DFT results

Sc3As2S (Immm, no. 71), -3% biaxial strain parallel to (100), zero out-of-plane strain / DFT-HSE06 / energy difference ΔE with respect to the unstrained lattice: 27.60 meV atom⁻¹ / avg. in-plane stress (+ = tension): -8.147 GPa
orthorhombic MgSiN2 (Pna21, no. 33), +2.25% (100) biaxial strain / DFT-r2SCAN / energy difference ΔE with respect to the unstrained lattice: 12.12 meV atom⁻¹ / avg. in-plane stress (+ = tension): 7.969 GPa